Compound  Symmetry  Case  Method  Computed band-gap energy [eV]  experiment
Cd2SSe  Pmc21  (010) surface, 7.3 Å film  PBEsol+D3(BJ)  1.50  -
Co$_{6}$Ni$_{2}$SiGe$_{3}$  #6  -  DFT (PBEsol)  0.00  -
CsCl-type TiZn  -  (110)-oriented surface, 10.9 Å film  DFT (PBEsol)  0.00  -
cadmium(II) selenide (CdSe)  #129  -  LDA (VWN)  0.62  CdSe (P63mc): band gap 1.8 eV (0 K)
RbSrCO$_{3}$F  #187  (11$\bar{2}$0)-oriented surface, 10.5 Å film  hybrid DFT (HSE06)  5.12  -
ordered Zr$_{0.75}$Ti$_{0.25}$Se$_{2}$  #25  -  DFT (LDA)  0.17  -
MgCdZnO$_{3}$  #44  (100)-oriented surface, 6.7 Å film  DFT (PBEsol)  1.10  -
ordered CaAs$_{2.5}$P$_{0.5}$  #8  -  DFT (r2SCAN)  0.00  -